r2SCAN meta-GGA gives ZnInAsSe [Pca21] a formation energy of -0.59 eV atom⁻¹.
HSE06 hybrid DFT predicts that Bi7NbAs8S24 [P1] has a theoretical energy gap of 1.25 eV.
r²SCAN+rVV10 predicts that Sc2(SeO3)(SeO4)(TeO3) [P21/c] has a ρ of 4.11 g/cc, an energy relative to competing phases of 32 meV per atom and a crystal binding energy relative to isolated atoms of 4.92 eV atom⁻¹.
AFQMC on cohesion (against r²SCAN) predicts that β-Si3N4 [P63/m] has a cohesive energy correction ΔE_coh from AFQMC of 0.07 eV atom⁻¹.
r2SCAN meta-GGA predicts that the (11-1) surface of Pd5Si2 [C2/c] has a work function Φ of 4.70 eV.
r2SCAN meta-GGA predicts that a (001)-oriented surface of Ho5Tl2Ga [I4/mcm] has a work function Φ of 3.40 eV.
r2SCAN meta-GGA gives BaNiAl4 [Pmma] a K0 of 56 GPa.
r²SCAN+U predicts that CrTiO3(OH) [Pmc21] has a net magnetic moment μ of 0.00 Bohr magnetons per atom.
r2SCAN meta-GGA predicts that a (111)-oriented surface of BaPdGe3 [I4mm] has a specific surface energy of 0.78 J/m2.
HSE06 hybrid DFT predicts that AlSiTe3 [P-31m] has a theoretical smallest direct band-gap energy Eg,dir of 1.86 eV and a theoretical Eg (with SOC) of 1.46 eV.
r2SCAN meta-GGA gives a (130)-oriented surface of Sr2BiO4 [Pbam] a specific surface energy of 0.63 J/m2.
r²SCANh predicts that ThHf2N4 [Cmcm] has a net magnetic moment μ of 0.00 Bohr magnetons per atom.
RPBE gives a (110)-oriented surface of FeCo3Al2 [P4/mmm] a RPBE E_ads(N2, molecular) of -0.47 eV.
r²SCAN+D4 predicts that Bi7CdGe8Te20 [P3m1] has a formation energy of -0.15 eV atom⁻¹.
the study of doping limits (r²SCAN+rVV10, against HSE06's band edges) gives Hg2CdSe2S [Cm] a p-type pinning energy relative to the VBM of 0.07 eV and a depth of the n-type pinning level below the bottom of the conduction band of -0.81 eV.
r2SCAN meta-GGA gives TaNiB [Cmcm] a K0 of 273 GPa.
r2SCAN meta-GGA predicts that the (001) surface of Cu2CdSnTe4 [I-42m] (remark: may be polar) has a specific surface energy of 0.77 J/m2.
r²SCAN+rVV10 predicts that LiIn2I3 [Pnma] has a net magnetic moment μ of 0.00 Bohr magnetons per atom.
HSE06+D3 gives PdBr2F [Immm] a ρ of 5.58 g/cc and an energy relative to competing phases of 68 meV per atom.
r²SCAN+U predicts that Na6Ni3MnSb2O12 [P2] has a K0 of 114 GPa.
r²SCAN+U gives a (100)-oriented surface of CrSnAsO6 [P42nm] a cation-site H2O adsorption energy of -1.58 eV, a cation-site NH3 adsorption energy of -1.89 eV and a relative energy of adsorption ΔEad(H2O) − ΔEad(NH3) at a surface metal or metalloid ion of 0.31 eV.
r2SCAN meta-GGA gives Gd2Ni2Al [Immm] a ρ of 8.05 g/cc, an energy relative to competing phases of -7 meV per atom, a crystal binding energy relative to isolated atoms of 4.65 eV atom⁻¹ and a density of states at the Fermi level of 0.71 per eV per atom.
r²SCAN+U predicts that NiCoO3 [P-1] has a formation energy of -1.04 eV atom⁻¹.
r2SCAN meta-GGA gives Chevrel phase LiMo6S8 a modulus of rigidity (G) of 30 GPa and an E of 79 GPa.
r2SCAN meta-GGA gives a (10-13)-oriented surface of Hf3OsCu2 [P-3m1] a specific surface energy of 2.05 J/m2.
r2SCAN meta-GGA predicts that a (110)-oriented surface of FeCoB [Fmmm] has a work function Φ of 4.22 eV.
r2SCAN meta-GGA predicts that NiRhGe2 [Pmc21] has a volume of 14.2 Å3/atom.
r2SCAN meta-GGA gives Y3Pd2 [R-3] a K0 of 71 GPa.
r2SCAN meta-GGA gives MnFeCo6 [Amm2] a mean E_vac for a set of vacancies of 1.73 eV.
r2SCAN meta-GGA predicts that interstitial F in Nb3N [Pnma] has a binding energy of an extra fluorine atom to the host lattice of 1.74 eV, a relaxation volume of one F interstitial of 8.1 Å³ and a change in total magnetic moment of the cell on adding one F atom of 0.00 Bohr magnetons.
a fit to the RPA's screening (on r²SCAN's bands) gives SrHfO3 [Pnma] a range-separation parameter μ of 1.43 Å⁻¹.
r²SCANh gives Cu7InCr8O32 [P-1] a net magnetic moment μ of 0.12 Bohr magnetons per atom.